Calculated properties

Crystal  Case  Method  Remark  In 3d5/2 binding energy shift relative to the substrate peak [eV]  Initial-state contribution to the In 3d5/2 core-level shift relative to the substrate peak [eV]  Final-state relaxation term in BE(In 3d5/2) − BE(substrate In 3d5/2) [eV]
bare, unpassivated (110) In0.5Ga0.5As  surface In atom (bonded to 3 As, and to Cl of the adsorbate; 0.3 Å below the adsorbate-free surface's top heavy atom) beside reacted HCl (split into Cl (on In) and H (on As)), at a coverage of 0.69/nm²  r²SCAN ΔSCF on r²SCAN+rVV10 geometries  its lab check passed, but had no case like this; the alloy is an ordered stand-in; other products may be lower  -0.20  -0.45  0.25